{"formula": "PbAuNi2", "sg": "Fm-3m", "xc": "LDA", "energy of formation [eV/atom]": 0.09}